Simulation summary

According to DD-PBE0 on HSE06 geometries, the (Be_B–Si_B) defect complex in h-BN (at the measured lattice, charge -1, spin 1/2, about C1 symmetry, nucleus: Si with 3 N at 1.66 to 1.70 Å, part of the defect and with the most spin) (remark: this charge is never the stable one) has a Voronoi atomic spin population ρ of 0.566 electrons.
At the RPBE on rescaled r²SCAN geometries level, a freestanding 0.65-nm-thick (11-20)-oriented thin film of MoP (#187) (4 atomic planes, ordered array of 5.6 O adatoms per nm² on the upper surface) (remark: a lower magnetic state may have been missed; functionals differ widely on its moments) shows a DOS at EF per conductor atom of 0.481 states/(eV atom).
At the ωB97M-V//ωB97X-D3(BJ) level, the gas-phase reaction Hf(MeCp)2(CH3)2 + SiH(NH2)3 → HfH(MeCp)(CH3)2 + Si(NH2)3(cyclo[C(CH3)CHCHCHCH]) (second reactant: a molecular model of a hydride on nitride; surface modeled: silicon nitride) (remark: not checked against measurements; the saddle lies below the separated products; another of the model's groups binds in the highest saddle, which may lie too low) shows a Δ‡H at 298 K (singlet PES, referenced to separated reactants) of 162.5 kJ/mol.
At the RPBE level, Mg diffusing along the Σ11 (113)[1-10] STGB of fcc Al (remark: the same calculation in r2SCAN missed its lab check) shows a segregation energy relative to the most stable site in bulk Al (negative = favourable) of -0.13 eV.